compound  system  method  remark  thermochemical threshold at 0 K [eV]
gas-phase DEA channel Al(NH₂)₃ + e⁻ → Al(NH₂)₂⁻ + NH₂  -  r2SCAN-D4//ωB97X-D3(BJ)  not checked against measurements  3.45
the gas-phase dissociative electron attachment e⁻ + SiHFBrI → SiHBrI + F⁻  -  CCSD(T)//ωB97X-D3(BJ)  not checked against measurements  3.09
the gas-phase dissociative electron attachment e⁻ + SiH(NH2)3 → Si(NH2)3 + H⁻  -  ωB97M-V//ωB97X-D3(BJ)  not checked against measurements  3.33
gas-phase ion-pair formation e⁻ + AlH(nPr) → Al(nPr)⁺ + H⁻ + e⁻  -  ωB97M-V//ωB97X-D3(BJ)  not checked against measurements  8.43
gas-phase dissociative electron attachment e⁻ + ZnCl(NEtMe) → ZnCl + NEtMe⁻  -  CCSD(T)//ωB97X-D3(BJ)  not checked against measurements  2.54
electron-induced dipolar dissociation of gaseous Zr(SH)₄ into Zr(SH)₃⁺ and SH⁻  -  PBE0-D3(BJ)//ωB97X-D3(BJ)  not checked against measurements  8.56
the gas-phase dissociative electron attachment e⁻ + InMe3(NH3) → InMe2(NH3)⁻ (as loosely held pieces) + CH3  -  CCSD(T)//ωB97X-D3(BJ)  not checked against measurements  1.84
reaction CdBr(g) + e⁻ → Cd⁺(g) + Br⁻(g) + e⁻  -  B2GP-PLYP-D3(BJ)//ωB97X-D3(BJ)  not checked against measurements  7.06
electron-impact ion-pair formation from gas-phase RuCl(NH₂) giving Ru(NH₂)⁺ and Cl⁻  -  PBE0-D3(BJ)//ωB97X-D3(BJ)  not checked against measurements  7.86
gas-phase EI fragmentation pathway Mo(C₆H₆)(CO)₃ + e⁻ → [Mo(CO)₃]⁺ + C₆H₆ + 2e⁻  -  PBE0-D3(BJ)//ωB97X-D3(BJ)  not checked against measurements  10.63
gas-phase dissociative electron attachment e⁻ + Si(O)Me2 → SiMe2⁻ + O  -  B2GP-PLYP-D3(BJ)//ωB97X-D3(BJ)  not checked against measurements  6.19
gas-phase dissociative electron attachment e⁻ + GaMe3(NH3) → GaMe2(NH3)⁻ (as loosely held pieces) + CH3  -  PBE0-D3(BJ)//ωB97X-D3(BJ)  not checked against measurements  2.67
the gas-phase dissociative electron attachment e⁻ + GeH3(SiMe3) → GeH3 + SiMe3⁻  -  CCSD(T)//ωB97X-D3(BJ)  not checked against measurements  2.35
the gas-phase ion-pair formation e⁻ + SeMe(vinyl) → Se(vinyl)⁻ + CH3⁺ + e⁻  -  ωB97M-V//ωB97X-D3(BJ)  not checked against measurements  10.30
the gas-phase ion-pair formation e⁻ + ZnCl(dmp) → Zn(dmp)⁺ + Cl⁻ + e⁻  dmp: 3-dimethylaminopropyl  ωB97M-V//ωB97X-D3(BJ)  not checked against measurements  7.00
gas-phase ion-pair formation e⁻ + Ta(NtBu)F2 → TaF2⁻ + NtBu⁺ (rearranged) + e⁻  -  ωB97M-V//ωB97X-D3(BJ)  not checked against measurements; a ground state's spin is unsure  10.42
dissociative electron capture by gaseous SiHClI₂ to give SiHI₂ + Cl⁻  -  r2SCAN-D4//ωB97X-D3(BJ)  not checked against measurements  0.76
gas-phase dissociative electron attachment e⁻ + 4-NCC6H4NH2 → C7H4N (SMILES N#Cc1cc[c]cc1) + NH2⁻  parent molecule: 4-aminobenzonitrile  CCSD(T)//ωB97X-D3(BJ)  not checked against measurements  3.78
the gas-phase dissociative electron attachment e⁻ + Hf(NEt2)4 → Hf(NEt2)3 + NEt2⁻  -  B2GP-PLYP-D3(BJ)//ωB97X-D3(BJ)  not checked against measurements  3.53
neutral O loss channel in DEA to gaseous PO(OH)₂ leaving P(OH)₂⁻ as a loosely bound complex  -  r2SCAN-D4//ωB97X-D3(BJ)  not checked against measurements; a ground state's spin is unsure  4.89
gas-phase dissociative electron attachment e⁻ + SiMeBr2 → SiMeBr + Br⁻  -  r2SCAN-D4//ωB97X-D3(BJ)  not checked against measurements  -0.33
the gas-phase ion-pair formation e⁻ + ZrF4(NH3) → ZrF3(NH3)⁺ + F⁻ + e⁻  -  PBE0-D3(BJ)//ωB97X-D3(BJ)  not checked against measurements  9.36
the gas-phase dissociative ionization e⁻ + AlF3(thf) → AlF3 + THF⁺ + 2 e⁻  thf: tetrahydrofuran  B2GP-PLYP-D3(BJ)//ωB97X-D3(BJ)  not checked against measurements  11.02
gas-phase dissociative electron attachment e⁻ + SbMe3 → SbMe2⁻ + CH3  -  PBE0-D3(BJ)//ωB97X-D3(BJ)  not checked against measurements  1.68
gas-phase dissociative electron attachment e⁻ + CH2=CMeCOOMe → CH3C(CH2)C(O)OCH2⁻ + H  parent molecule: methyl methacrylate  B2GP-PLYP-D3(BJ)//ωB97X-D3(BJ)  not checked against measurements  3.55
gas-phase dissociative ionization e⁻ + Ti(OEt) → Ti⁺ + OEt + 2 e⁻  -  ωB97M-V//ωB97X-D3(BJ)  not checked against measurements; unsure, as CCSD(T) disagrees; a ground state's spin is unsure; a structure keeps a stray imaginary mode  10.37
the gas-phase ion-pair formation e⁻ + AlCl2(NMe2) → AlCl2⁻ + NMe2⁺ + e⁻  -  B2GP-PLYP-D3(BJ)//ωB97X-D3(BJ)  not checked against measurements; a ground state's spin is unsure; the ion is taken intact, though it has a lower isomer  10.58
the gas-phase dissociative electron attachment e⁻ + SiFCl → SiCl⁻ + F  -  B2GP-PLYP-D3(BJ)//ωB97X-D3(BJ)  not checked against measurements  5.11
gas-phase dissociative electron attachment e⁻ + PCl2(NHMe) → PCl(NHMe) + Cl⁻  -  CCSD(T)//ωB97X-D3(BJ)  not checked against measurements  -0.03
gas-phase dissociative ionization e⁻ + GeMe2(OH)2 → GeMe(OH)2 + CH3⁺ + 2 e⁻  -  CCSD(T)//ωB97X-D3(BJ)  not checked against measurements  13.30
gas-phase dissociative ionization e⁻ + FeCpH → FeH + Cp⁺ + 2 e⁻  -  ωB97M-V//ωB97X-D3(BJ)  not checked against measurements; unsure, as CCSD(T) disagrees  11.87
dissociative electron attachment to gas-phase IrBr(CO)₃ yielding Ir(CO)₃⁻ + Br  -  r2SCAN-D4//ωB97X-D3(BJ)  not checked against measurements  0.74